| Compound | Symmetry | Theory | Volume [Å³ per atom] |
|---|---|---|---|
| ScNbCoAl3 | P6_3mc, #186 | DFT (r2SCAN) | 15.8 |
| Li2Ba4OF8 | P4/mmm | DFT (r2SCAN) | 16.7 |
| Mo3TeS5 | Cmc2_1, #36 | r²SCAN+rVV10 | 19.5 |
| Sm6Ge2RuS14 | P2_1, #4 | DFT (r2SCAN) | 21.8 |